Relaxed structures from a DFT study of the reaction AsH2C(CH3)3(g) → AsHC(CH3)3* + H* (dissociative adsorption; AsHC(CH3)3 goes to the In atom and H to the Sb atom) at two bonded surface atoms (bare In and bare Sb) on clean InSb(110)

They can include metastable forms and reference structures, such as a clean host or a free molecule. Learned potentials proposed many of the starting structures, and made any amorphous part.

A slab (AsC4H23In30Sb30), relaxed in r2SCAN+rVV10 with the first 24 atoms held:
88
Lattice="13.8336 0 0 0 13.0424 0 0 0 30" pbc="T T F"
H 0 1.01 6
H 4.611 1.01 6
H 9.222 1.01 6
H 2.306 3.898 6.024
H 6.917 3.898 6.024
H 11.528 3.898 6.024
H 0 7.532 6
H 4.611 7.532 6
H 9.222 7.532 6
H 2.306 10.419 6.024
H 6.917 10.419 6.024
H 11.528 10.419 6.024
In 0 0 7.429
In 4.611 0 7.429
In 9.222 0 7.429
Sb 2.306 4.891 7.429
Sb 6.917 4.891 7.429
Sb 11.528 4.891 7.429
In 0 6.521 7.429
In 4.611 6.521 7.429
In 9.222 6.521 7.429
Sb 2.306 11.412 7.429
Sb 6.917 11.412 7.429
Sb 11.528 11.412 7.429
In 2.305 3.167 9.688
In 6.919 3.165 9.685
In 11.529 3.167 9.687
In 2.309 9.684 9.682
In 6.914 9.686 9.685
In 11.529 9.683 9.682
Sb -0.001 1.533 9.757
Sb 4.612 1.534 9.757
Sb 9.225 1.532 9.757
Sb 0.002 8.055 9.759
Sb 4.612 8.051 9.756
Sb 9.222 8.055 9.759
Sb 2.304 4.76 12.037
Sb 6.918 4.762 12.03
Sb 11.529 4.77 12.031
In 0.004 6.407 12.032
In 4.611 6.397 12.02
In 9.22 6.407 12.031
Sb 2.307 11.277 12.032
Sb 6.916 11.277 12.036
Sb 11.53 11.272 12.033
In 0 12.916 12.021
In 4.611 12.922 12.024
In 9.225 12.913 12.018
Sb 0.006 1.556 14.293
Sb 4.607 1.563 14.3
Sb 9.218 1.562 14.284
Sb 4.612 8.035 14.304
Sb 0.007 8.066 14.327
Sb 9.215 8.067 14.327
In 2.305 3.214 14.437
In 6.912 3.208 14.422
In 11.53 3.192 14.408
In 2.327 9.701 14.412
In 6.895 9.702 14.419
In 11.528 9.704 14.42
In 0.013 5.911 16.115
In 9.224 5.907 16.106
In 4.606 12.463 16.086
In 9.248 12.47 16.074
In 13.818 12.457 16.078
In 4.615 6.07 16.315
Sb 2.314 4.537 16.934
Sb 6.918 4.532 16.916
Sb 11.534 4.534 16.918
Sb 2.295 11.089 16.903
Sb 6.932 11.112 16.899
Sb 11.527 11.07 16.921
H 4.788 9.297 18.218
As 4.518 7.841 18.505
H 7.347 6.94 19.045
H 3.144 8.011 19.104
H 7.297 8.689 19.339
C 7.066 7.711 19.767
H 5.552 5.426 19.994
C 5.597 7.599 20.162
C 5.28 6.21 20.705
H 7.689 7.577 20.657
H 5.426 9.682 20.768
H 4.222 6.1 20.952
C 5.218 8.685 21.161
H 4.164 8.635 21.436
H 5.854 6.04 21.622
H 5.809 8.556 22.074

A slab (AsC4H23In30Sb30), relaxed in r2SCAN+rVV10 with the first 24 atoms held:
88
Lattice="13.8336 0 0 0 13.0424 0 0 0 30" pbc="T T F"
H 0 1.01 6
H 4.611 1.01 6
H 9.222 1.01 6
H 2.306 3.898 6.024
H 6.917 3.898 6.024
H 11.528 3.898 6.024
H 0 7.532 6
H 4.611 7.532 6
H 9.222 7.532 6
H 2.306 10.419 6.024
H 6.917 10.419 6.024
H 11.528 10.419 6.024
In 0 0 7.429
In 4.611 0 7.429
In 9.222 0 7.429
Sb 2.306 4.891 7.429
Sb 6.917 4.891 7.429
Sb 11.528 4.891 7.429
In 0 6.521 7.429
In 4.611 6.521 7.429
In 9.222 6.521 7.429
Sb 2.306 11.412 7.429
Sb 6.917 11.412 7.429
Sb 11.528 11.412 7.429
In 2.304 3.164 9.682
In 6.916 3.168 9.69
In 11.529 3.167 9.687
In 2.311 9.684 9.685
In 6.912 9.68 9.679
In 11.524 9.681 9.681
Sb -0.001 1.531 9.758
Sb 4.611 1.534 9.757
Sb 9.223 1.535 9.756
Sb 4.611 8.046 9.764
Sb 0.001 8.058 9.757
Sb 9.22 8.05 9.76
Sb 2.304 4.766 12.021
Sb 6.917 4.76 12.04
Sb 11.534 4.765 12.033
In 0.002 6.41 12.028
In 4.614 6.402 12.042
In 9.222 6.4 12.033
Sb 2.305 11.279 12.033
Sb 6.914 11.279 12.023
Sb 11.52 11.268 12.032
In 4.611 12.922 12.024
In 9.221 12.918 12.019
In 13.824 12.908 12.017
Sb 13.832 1.534 14.297
Sb 4.609 1.563 14.299
Sb 9.219 1.567 14.286
Sb 0.008 8.063 14.328
Sb 4.61 8.053 14.327
Sb 9.216 8.064 14.325
In 2.293 3.193 14.393
In 6.913 3.214 14.442
In 11.534 3.191 14.414
In 2.319 9.708 14.417
In 6.905 9.708 14.403
In 11.53 9.701 14.42
In 9.204 5.918 16.121
In 13.83 5.902 16.108
In 0.006 12.439 16.096
In 4.614 12.463 16.085
In 9.26 12.467 16.065
In 4.586 6.052 16.29
Sb 2.288 4.498 16.894
Sb 6.899 4.548 16.938
Sb 11.516 4.537 16.921
Sb 2.32 11.07 16.921
Sb 6.945 11.108 16.877
Sb 11.534 11.064 16.921
H 6.994 8.377 18.826
As 4.236 7.155 18.899
H 5.032 10.036 19.062
H 2.842 7.612 19.262
H 4.166 5.846 19.647
C 6.786 8.003 19.831
H 7.072 6.948 19.874
C 4.913 9.667 20.083
C 5.323 8.206 20.214
H 3.875 9.821 20.385
H 7.425 8.553 20.529
H 5.55 10.281 20.728
C 5.046 7.689 21.619
H 5.35 6.648 21.735
H 3.99 7.773 21.882
H 5.617 8.287 22.338

A slab (AsC4H23In30Sb30), relaxed in r2SCAN+rVV10 with the first 24 atoms held:
88
Lattice="13.8336 0 0 0 13.0424 0 0 0 30" pbc="T T F"
H 0 1.01 6
H 4.611 1.01 6
H 9.222 1.01 6
H 2.306 3.898 6.024
H 6.917 3.898 6.024
H 11.528 3.898 6.024
H 0 7.532 6
H 4.611 7.532 6
H 9.222 7.532 6
H 2.306 10.419 6.024
H 6.917 10.419 6.024
H 11.528 10.419 6.024
In 0 0 7.429
In 4.611 0 7.429
In 9.222 0 7.429
Sb 2.306 4.891 7.429
Sb 6.917 4.891 7.429
Sb 11.528 4.891 7.429
In 0 6.521 7.429
In 4.611 6.521 7.429
In 9.222 6.521 7.429
Sb 2.306 11.412 7.429
Sb 6.917 11.412 7.429
Sb 11.528 11.412 7.429
In 2.307 3.162 9.678
In 6.918 3.17 9.693
In 11.532 3.166 9.687
In 2.315 9.685 9.686
In 6.913 9.68 9.677
In 11.524 9.681 9.68
Sb 0.001 1.529 9.759
Sb 4.614 1.533 9.757
Sb 9.224 1.535 9.756
Sb 4.613 8.044 9.768
Sb 0.003 8.062 9.755
Sb 9.22 8.051 9.759
Sb 2.308 4.775 12.009
Sb 6.919 4.765 12.045
Sb 11.537 4.773 12.027
In 0.006 6.417 12.028
In 9.225 6.404 12.032
Sb 2.311 11.273 12.04
Sb 6.915 11.271 12.024
Sb 11.518 11.265 12.032
In 4.616 12.919 12.022
In 9.218 12.917 12.019
In 13.826 12.898 12.012
In 4.617 6.409 12.056
Sb 13.83 1.54 14.278
Sb 4.616 1.57 14.289
Sb 9.218 1.575 14.279
Sb 0.014 8.065 14.332
Sb 9.219 8.064 14.325
In 2.294 3.19 14.365
In 11.533 3.195 14.402
Sb 4.614 8.033 14.364
In 2.331 9.705 14.43
In 6.904 9.702 14.407
In 11.534 9.701 14.423
In 6.913 3.225 14.45
In 9.206 5.917 16.119
In 13.828 5.892 16.098
In 0.006 12.459 16.086
In 4.632 12.474 16.077
In 9.267 12.475 16.054
In 4.594 6.027 16.341
Sb 2.278 4.469 16.873
Sb 11.516 4.53 16.915
Sb 2.324 11.105 16.915
Sb 6.957 11.116 16.871
Sb 11.542 11.077 16.918
Sb 6.915 4.539 16.964
H 2.629 8.126 18.557
As 3.873 7.31 18.822
H 6.127 9.31 19.302
H 4.601 10.193 19.414
H 3.173 6.188 19.551
C 5.284 9.533 19.957
H 6.391 7.041 20.425
C 4.588 8.268 20.432
H 5.668 10.087 20.82
H 2.711 9.268 20.882
C 5.578 7.319 21.099
H 5.092 6.406 21.449
C 3.426 8.597 21.359
H 2.895 7.7 21.684
H 6.022 7.815 21.969
H 3.813 9.099 22.253
